First-principles data

compound, system, theory, remark, transition-state energy relative to the separately adsorbed products [eV], "ΔΔE_TS (covered − clean, each vs. gas phase) [eV]"
MoO2* → MoO* + O* on Mo(321) already carrying 16.2 × 10¹⁴ Si adatoms/cm², simulation cell of 1.11 nm² in the surface plane, optB88-vdW//rev-vdW-DF2, "the same calculation in rev-vdW-DF2 missed its lab check on clean surfaces' barriers; the barrier may be far too high, as the path may not begin at the reactant's lowest pose; the saddle has no imaginary mode on a rigid slab", 1.54, 2.10